DFT results

According to rigid-ion Morse (force field), SnSi3O8 (space group Cmmm) (+1.2% [100] uniaxial strain) has an average volume per atom of 9.2 A^3/atom.